Within binary-encounter-Bethe (BEB) theory on Hartree-Fock orbitals with an ωB97M-V threshold, gaseous Se(vinyl)Cl (name: chloro(vinyl)selenium) (remark: not checked against measurements) is found to have a total electron ionization cross section at 10 eV of 0.322 Å², a total electron ionization cross section at 12 eV of 0.810 Å², a total electron ionization cross section at 15 eV of 2.23 Å², a total electron ionization cross section at 20 eV of 4.92 Å², a total electron ionization cross section at 30 eV of 8.56 Å² and a total electron ionization cross section at 50 eV of 11.4 Å². Within binary-encounter-Bethe (BEB) theory on Hartree-Fock orbitals with an ωB97M-V threshold, gaseous CuCp(OH) (name: (cyclopentadienyl)(hydroxo)copper) (remark: not checked against measurements; Hartree-Fock's electronic state may differ from DFT's) is found to have a total electron ionization cross section at 10 eV of 0.386 Å², a total electron ionization cross section at 12 eV of 1.05 Å², a total electron ionization cross section at 15 eV of 2.23 Å², a total electron ionization cross section at 20 eV of 4.92 Å², a total electron ionization cross section at 30 eV of 9.14 Å² and a total electron ionization cross section at 50 eV of 13.1 Å². gaseous iPr-amd (name: the neutral radical of the N,N'-diisopropylacetamidinato ligand) was studied in binary-encounter-Bethe (BEB) theory on Hartree-Fock orbitals with an ωB97M-V threshold (remark: not checked against measurements), where its total electron ionization cross section at 10 eV equals 0.0967 Å², its total electron ionization cross section at 12 eV equals 0.412 Å², its total electron ionization cross section at 15 eV equals 1.92 Å², its total electron ionization cross section at 20 eV equals 6.85 Å², its total electron ionization cross section at 30 eV equals 14.7 Å² and its total electron ionization cross section at 50 eV equals 21.6 Å². Within binary-encounter-Bethe (BEB) theory on Hartree-Fock orbitals with an ωB97M-V threshold, gaseous CI4 (name: tetraiodomethane) (remark: not checked against measurements) is found to have a total electron ionization cross section at 10 eV of 0.658 Å², a total electron ionization cross section at 12 eV of 3.03 Å², a total electron ionization cross section at 15 eV of 7.22 Å², a total electron ionization cross section at 20 eV of 13.0 Å², a total electron ionization cross section at 30 eV of 19.2 Å² and a total electron ionization cross section at 50 eV of 22.6 Å². gaseous AlMe2(Me-amd) (name: (N,N'-dimethylacetamidinato)dimethylaluminium) was studied in binary-encounter-Bethe (BEB) theory on Hartree-Fock orbitals with an ωB97M-V threshold (remark: not checked against measurements), where its total electron ionization cross section at 10 eV equals 0.392 Å², its total electron ionization cross section at 12 eV equals 1.17 Å², its total electron ionization cross section at 15 eV equals 3.09 Å², its total electron ionization cross section at 20 eV equals 7.97 Å², its total electron ionization cross section at 30 eV equals 15.3 Å² and its total electron ionization cross section at 50 eV equals 21.4 Å². gaseous MoI5 (name: molybdenum pentaiodide) was studied in binary-encounter-Bethe (BEB) theory on Hartree-Fock orbitals with an ωB97M-V threshold (remark: not checked against measurements; Hartree-Fock's electronic state may differ from DFT's), where its total electron ionization cross section at 10 eV equals 0.632 Å², its total electron ionization cross section at 12 eV equals 3.20 Å², its total electron ionization cross section at 15 eV equals 8.73 Å², its total electron ionization cross section at 20 eV equals 16.5 Å², its total electron ionization cross section at 30 eV equals 24.8 Å² and its total electron ionization cross section at 50 eV equals 29.4 Å². Within binary-encounter-Bethe (BEB) theory on Hartree-Fock orbitals with an ωB97M-V threshold, gaseous CMe (name: methylcarbon) (remark: not checked against measurements) is found to have a total electron ionization cross section at 10 eV of 0.126 Å², a total electron ionization cross section at 12 eV of 0.339 Å², a total electron ionization cross section at 15 eV of 0.800 Å², a total electron ionization cross section at 20 eV of 1.78 Å², a total electron ionization cross section at 30 eV of 3.37 Å² and a total electron ionization cross section at 50 eV of 4.69 Å². gaseous WOS2 (name: oxodisulfidotungsten) was studied in binary-encounter-Bethe (BEB) theory on Hartree-Fock orbitals with an ωB97M-V threshold (remark: not checked against measurements; Hartree-Fock's electronic state may differ from DFT's), where its total electron ionization cross section at 10 eV equals 0.120 Å², its total electron ionization cross section at 12 eV equals 0.796 Å², its total electron ionization cross section at 15 eV equals 2.63 Å², its total electron ionization cross section at 20 eV equals 5.74 Å², its total electron ionization cross section at 30 eV equals 9.56 Å² and its total electron ionization cross section at 50 eV equals 12.3 Å². gaseous AlH3(PMe3) (name: trihydrido(trimethylphosphine)aluminium) was studied in binary-encounter-Bethe (BEB) theory on Hartree-Fock orbitals with an ωB97M-V threshold (remark: not checked against measurements), where its total electron ionization cross section at 10 eV equals 0.217 Å², its total electron ionization cross section at 12 eV equals 1.53 Å², its total electron ionization cross section at 15 eV equals 3.45 Å², its total electron ionization cross section at 20 eV equals 7.34 Å², its total electron ionization cross section at 30 eV equals 12.7 Å² and its total electron ionization cross section at 50 eV equals 16.4 Å². gaseous SnFI2 (name: fluorodiiodotin) was studied in binary-encounter-Bethe (BEB) theory on Hartree-Fock orbitals with an ωB97M-V threshold (remark: not checked against measurements), where its total electron ionization cross section at 10 eV equals 0.145 Å², its total electron ionization cross section at 12 eV equals 1.15 Å², its total electron ionization cross section at 15 eV equals 3.70 Å², its total electron ionization cross section at 20 eV equals 7.25 Å², its total electron ionization cross section at 30 eV equals 11.4 Å² and its total electron ionization cross section at 50 eV equals 13.9 Å². gaseous Cu(OH) (name: hydroxocopper) was studied in binary-encounter-Bethe (BEB) theory on Hartree-Fock orbitals with an ωB97M-V threshold (remark: not checked against measurements; Hartree-Fock's electronic state may differ from DFT's), where its total electron ionization cross section at 10 eV equals 0.0490 Å², its total electron ionization cross section at 12 eV equals 0.288 Å², its total electron ionization cross section at 15 eV equals 0.776 Å², its total electron ionization cross section at 20 eV equals 1.76 Å², its total electron ionization cross section at 30 eV equals 3.15 Å² and its total electron ionization cross section at 50 eV equals 4.56 Å². gaseous ReBr2 (name: rhenium dibromide) was studied in binary-encounter-Bethe (BEB) theory on Hartree-Fock orbitals with an ωB97M-V threshold (remark: not checked against measurements; Hartree-Fock's electronic state may differ from DFT's), where its total electron ionization cross section at 10 eV equals 0.137 Å², its total electron ionization cross section at 12 eV equals 0.684 Å², its total electron ionization cross section at 15 eV equals 2.85 Å², its total electron ionization cross section at 20 eV equals 6.28 Å², its total electron ionization cross section at 30 eV equals 10.1 Å² and its total electron ionization cross section at 50 eV equals 12.7 Å². Within binary-encounter-Bethe (BEB) theory on Hartree-Fock orbitals with an ωB97M-V threshold, gaseous Si(NMe2)(OMe) (name: (dimethylamido)(methoxo)silicon) (remark: not checked against measurements) is found to have a total electron ionization cross section at 10 eV of 0.335 Å², a total electron ionization cross section at 12 eV of 1.05 Å², a total electron ionization cross section at 15 eV of 2.34 Å², a total electron ionization cross section at 20 eV of 5.35 Å², a total electron ionization cross section at 30 eV of 10.1 Å² and a total electron ionization cross section at 50 eV of 14.1 Å². Within binary-encounter-Bethe (BEB) theory on Hartree-Fock orbitals with an ωB97M-V threshold, gaseous As2H4 (name: diarsane) (remark: not checked against measurements) is found to have a total electron ionization cross section at 10 eV of 0.265 Å², a total electron ionization cross section at 12 eV of 0.869 Å², a total electron ionization cross section at 15 eV of 2.58 Å², a total electron ionization cross section at 20 eV of 5.13 Å², a total electron ionization cross section at 30 eV of 8.09 Å² and a total electron ionization cross section at 50 eV of 9.74 Å². gaseous ScOF (name: fluorooxoscandium) was studied in binary-encounter-Bethe (BEB) theory on Hartree-Fock orbitals with an ωB97M-V threshold (remark: not checked against measurements; Hartree-Fock's electronic state may differ from DFT's), where its total electron ionization cross section at 10 eV equals 0.00367 Å², its total electron ionization cross section at 12 eV equals 0.432 Å², its total electron ionization cross section at 15 eV equals 1.17 Å², its total electron ionization cross section at 20 eV equals 2.49 Å², its total electron ionization cross section at 30 eV equals 4.26 Å² and its total electron ionization cross section at 50 eV equals 5.85 Å². Within binary-encounter-Bethe (BEB) theory on Hartree-Fock orbitals with an ωB97M-V threshold, gaseous Al(SiH3)3 (name: tris(silyl)aluminium) (remark: not checked against measurements) is found to have a total electron ionization cross section at 10 eV of 0.459 Å², a total electron ionization cross section at 12 eV of 1.51 Å², a total electron ionization cross section at 15 eV of 4.08 Å², a total electron ionization cross section at 20 eV of 8.60 Å², a total electron ionization cross section at 30 eV of 14.2 Å² and a total electron ionization cross section at 50 eV of 17.2 Å². gaseous IrO(OH) (name: hydroxooxoiridium) was studied in binary-encounter-Bethe (BEB) theory on Hartree-Fock orbitals with an ωB97M-V threshold (remark: not checked against measurements; Hartree-Fock's electronic state may differ from DFT's), where its total electron ionization cross section at 10 eV equals 0.0347 Å², its total electron ionization cross section at 12 eV equals 0.289 Å², its total electron ionization cross section at 15 eV equals 0.912 Å², its total electron ionization cross section at 20 eV equals 2.48 Å², its total electron ionization cross section at 30 eV equals 4.92 Å² and its total electron ionization cross section at 50 eV equals 7.12 Å². Within binary-encounter-Bethe (BEB) theory on Hartree-Fock orbitals with an ωB97M-V threshold, gaseous AlH3(thf) (name: trihydrido(tetrahydrofuran)aluminium) (remark: not checked against measurements) is found to have a total electron ionization cross section at 10 eV of 0.104 Å², a total electron ionization cross section at 12 eV of 0.987 Å², a total electron ionization cross section at 15 eV of 2.51 Å², a total electron ionization cross section at 20 eV of 5.72 Å², a total electron ionization cross section at 30 eV of 10.5 Å² and a total electron ionization cross section at 50 eV of 14.4 Å². Within binary-encounter-Bethe (BEB) theory on Hartree-Fock orbitals with an ωB97M-V threshold, gaseous VCl2 (name: vanadium dichloride) (remark: not checked against measurements; Hartree-Fock's electronic state may differ from DFT's) is found to have a total electron ionization cross section at 10 eV of 0.0269 Å², a total electron ionization cross section at 12 eV of 0.126 Å², a total electron ionization cross section at 15 eV of 1.39 Å², a total electron ionization cross section at 20 eV of 3.83 Å², a total electron ionization cross section at 30 eV of 6.79 Å² and a total electron ionization cross section at 50 eV of 9.09 Å². Within binary-encounter-Bethe (BEB) theory on Hartree-Fock orbitals with an ωB97M-V threshold, gaseous Ti(vinyl)(OMe)3 (name: trimethoxo(vinyl)titanium) (remark: not checked against measurements; Hartree-Fock's electronic state may differ from DFT's) is found to have a total electron ionization cross section at 10 eV of 0.130 Å², a total electron ionization cross section at 12 eV of 0.597 Å², a total electron ionization cross section at 15 eV of 2.33 Å², a total electron ionization cross section at 20 eV of 6.22 Å², a total electron ionization cross section at 30 eV of 12.8 Å² and a total electron ionization cross section at 50 eV of 18.7 Å². gaseous AsH2(vinyl) (name: vinylarsine) was studied in binary-encounter-Bethe (BEB) theory on Hartree-Fock orbitals with an ωB97M-V threshold (remark: not checked against measurements), where its total electron ionization cross section at 10 eV equals 0.0607 Å², its total electron ionization cross section at 12 eV equals 0.696 Å², its total electron ionization cross section at 15 eV equals 1.98 Å², its total electron ionization cross section at 20 eV equals 4.18 Å², its total electron ionization cross section at 30 eV equals 7.17 Å² and its total electron ionization cross section at 50 eV equals 9.30 Å². gaseous AlMe2(nPr) (name: dimethyl(propyl)aluminium) was studied in binary-encounter-Bethe (BEB) theory on Hartree-Fock orbitals with an ωB97M-V threshold (remark: not checked against measurements), where its total electron ionization cross section at 10 eV equals 0.140 Å², its total electron ionization cross section at 12 eV equals 0.666 Å², its total electron ionization cross section at 15 eV equals 2.22 Å², its total electron ionization cross section at 20 eV equals 6.39 Å², its total electron ionization cross section at 30 eV equals 12.1 Å² and its total electron ionization cross section at 50 eV equals 16.7 Å². gaseous GeCl2(OMe2) (name: dichloro(dimethyl ether)germanium) was studied in binary-encounter-Bethe (BEB) theory on Hartree-Fock orbitals with an ωB97M-V threshold (remark: not checked against measurements), where its total electron ionization cross section at 10 eV equals 0.124 Å², its total electron ionization cross section at 12 eV equals 0.612 Å², its total electron ionization cross section at 15 eV equals 2.46 Å², its total electron ionization cross section at 20 eV equals 6.08 Å², its total electron ionization cross section at 30 eV equals 11.4 Å² and its total electron ionization cross section at 50 eV equals 15.7 Å². Within binary-encounter-Bethe (BEB) theory on Hartree-Fock orbitals with an ωB97M-V threshold, gaseous Pt(PF3)4 (name: tetrakis(trifluorophosphine)platinum) (remark: not checked against measurements; Hartree-Fock's electronic state may differ from DFT's) is found to have a total electron ionization cross section at 10 eV of 0.0847 Å², a total electron ionization cross section at 12 eV of 0.769 Å², a total electron ionization cross section at 15 eV of 1.79 Å², a total electron ionization cross section at 20 eV of 3.91 Å², a total electron ionization cross section at 30 eV of 10.9 Å² and a total electron ionization cross section at 50 eV of 19.1 Å². gaseous Cu(O2CH) (name: (formato)copper) was studied in binary-encounter-Bethe (BEB) theory on Hartree-Fock orbitals with an ωB97M-V threshold (remark: not checked against measurements; its ionization threshold is unsure; Hartree-Fock's electronic state may differ from DFT's), where its total electron ionization cross section at 10 eV equals 0.0346 Å², its total electron ionization cross section at 12 eV equals 0.191 Å², its total electron ionization cross section at 15 eV equals 0.764 Å², its total electron ionization cross section at 20 eV equals 2.05 Å², its total electron ionization cross section at 30 eV equals 4.27 Å² and its total electron ionization cross section at 50 eV equals 6.56 Å². Within binary-encounter-Bethe (BEB) theory on Hartree-Fock orbitals with an ωB97M-V threshold, gaseous MnCl(CO)3 (name: tricarbonylchloromanganese) (remark: not checked against measurements; its ionization threshold is unsure; Hartree-Fock's electronic state may differ from DFT's) is found to have a total electron ionization cross section at 10 eV of 0.0600 Å², a total electron ionization cross section at 12 eV of 0.296 Å², a total electron ionization cross section at 15 eV of 1.12 Å², a total electron ionization cross section at 20 eV of 2.88 Å², a total electron ionization cross section at 30 eV of 6.83 Å² and a total electron ionization cross section at 50 eV of 11.0 Å². gaseous WO2(NEtMe)2 (name: bis(ethylmethylamido)dioxotungsten) was studied in binary-encounter-Bethe (BEB) theory on Hartree-Fock orbitals with an ωB97M-V threshold (remark: not checked against measurements; Hartree-Fock's electronic state may differ from DFT's), where its total electron ionization cross section at 10 eV equals 0.276 Å², its total electron ionization cross section at 12 eV equals 0.685 Å², its total electron ionization cross section at 15 eV equals 2.14 Å², its total electron ionization cross section at 20 eV equals 7.22 Å², its total electron ionization cross section at 30 eV equals 15.6 Å² and its total electron ionization cross section at 50 eV equals 23.3 Å². gaseous WCl5 (name: tungsten pentachloride) was studied in binary-encounter-Bethe (BEB) theory on Hartree-Fock orbitals with an ωB97M-V threshold (remark: not checked against measurements; Hartree-Fock's electronic state may differ from DFT's), where its total electron ionization cross section at 10 eV equals 0.0750 Å², its total electron ionization cross section at 12 eV equals 0.224 Å², its total electron ionization cross section at 15 eV equals 1.67 Å², its total electron ionization cross section at 20 eV equals 6.13 Å², its total electron ionization cross section at 30 eV equals 12.3 Å² and its total electron ionization cross section at 50 eV equals 17.4 Å². Within binary-encounter-Bethe (BEB) theory on Hartree-Fock orbitals with an ωB97M-V threshold, gaseous Ga(OH) (name: hydroxogallium) (remark: not checked against measurements) is found to have a total electron ionization cross section at 10 eV of 0.0465 Å², a total electron ionization cross section at 12 eV of 0.370 Å², a total electron ionization cross section at 15 eV of 0.983 Å², a total electron ionization cross section at 20 eV of 2.02 Å², a total electron ionization cross section at 30 eV of 3.38 Å² and a total electron ionization cross section at 50 eV of 4.55 Å². Within binary-encounter-Bethe (BEB) theory on Hartree-Fock orbitals with an ωB97M-V threshold, gaseous TaCl4(NMe2) (name: tetrachloro(dimethylamido)tantalum) (remark: not checked against measurements; Hartree-Fock's electronic state may differ from DFT's) is found to have a total electron ionization cross section at 10 eV of 0.0303 Å², a total electron ionization cross section at 12 eV of 0.339 Å², a total electron ionization cross section at 15 eV of 2.33 Å², a total electron ionization cross section at 20 eV of 7.66 Å², a total electron ionization cross section at 30 eV of 15.2 Å² and a total electron ionization cross section at 50 eV of 21.5 Å². gaseous GeH(OMe)2 (name: hydridodimethoxogermanium) was studied in binary-encounter-Bethe (BEB) theory on Hartree-Fock orbitals with an ωB97M-V threshold (remark: not checked against measurements), where its total electron ionization cross section at 10 eV equals 0.214 Å², its total electron ionization cross section at 12 eV equals 0.444 Å², its total electron ionization cross section at 15 eV equals 1.37 Å², its total electron ionization cross section at 20 eV equals 3.64 Å², its total electron ionization cross section at 30 eV equals 7.47 Å² and its total electron ionization cross section at 50 eV equals 10.9 Å². gaseous 1-C6H12 (name: 1-hexene) was studied in binary-encounter-Bethe (BEB) theory on Hartree-Fock orbitals with an ωB97M-V threshold (remark: not checked against measurements), where its total electron ionization cross section at 10 eV equals 0.0752 Å², its total electron ionization cross section at 12 eV equals 0.404 Å², its total electron ionization cross section at 15 eV equals 1.64 Å², its total electron ionization cross section at 20 eV equals 4.90 Å², its total electron ionization cross section at 30 eV equals 10.0 Å² and its total electron ionization cross section at 50 eV equals 14.4 Å².